Computed values

compound, space group, system, theory, remark, result
rutile GeO2, P42/mnm, "vanadium (V, which isn't a vacancy) on Ge's site, net spin 1 μB at charge 0 and 2 μB at charge -1", r²SCAN + one-dimensional multiphonon theory with HSE06 coupling, "other routes probably dominate; such values missed their lab check badly, and real capture can be far faster", "direct multiphonon-emission cross section for conduction-band electron capture at 300 K, q = 0 1.2e-21 cm²; hole capture cross section by direct multiphonon emission at 300 K for the defect in charge state -1 1.5e-24 cm²"
Ge–O bond rupture upon OH⁻ attack on the Ge-silicate model compound GeF₃-OSi(OH)₃ in aqueous media, -, "extra explicit waters: 3, etchant: 1 M, mechanism: associative", ωB97M-V/SMD//B3LYP-D4, "this method missed its lab check; no saddle was found, so a constrained structure stands in for it", Gibbs free energy change at 25 °C from the separated reactants to transition state 1 (Ge-O bond-forming step) -20.4 kJ/mol
Ga₂O₃ in the amorphous state, -, "Ga atom (bonded to 4 O; 3.67 Å from the defect) at interstitial H (charge +1; as a hydroxyl; nearest metals Ga at 2.4 Å, Ga at 2.7 Å, Ga at 3.1 Å, Ga at 3.3 Å and Ga at 3.3 Å)", LAK on r²SCAN geometries, such values missed their lab check; a learned potential made the glass, quadrupole interaction constant C_Q of the ⁷¹Ga nucleus 13.0 MHz
ZrAl₃, "I4/mmm, No. 139", "N-vacancy pair (Nᵢ–V(Zr)), ZrAl3 prototype, tI16", DFT-PBEsol, not checked against measurements, "E_f − E_f,min for N sites, Al-rich limit bounded by zero native defect formation energy 0.00 eV; E_f − E_f,min for N sites, Zr-rich limit bounded by zero native defect formation energy 2.02 eV; defect formation energy relative to the lowest-energy N site, with chemical potentials halfway between their extremes 0.72 eV"